First-principles data

We ran r²SCAN+rVV10 on tetragonal silver lanthanum molybdate (I-4) (+3% isotropic strain within the (001) plane) and found that its atomic volume is 14 Å³ per atom.
We ran r²SCAN on orthorhombic Sr3Hf2TiPt6 (Cmmm) and found that its atomic volume is 21 Å³ per atom.
We ran MACE-MPA-0 (machine-learned potential) on monoclinic Rb2TlInO4 (P2/m) and found that its atomic volume is 17 Å³ per atom.
When monoclinic stannane (C2/c) (at 2 GPa) is calculated with optPBE-vdW, the atomic volume is 13 Å³ per atom.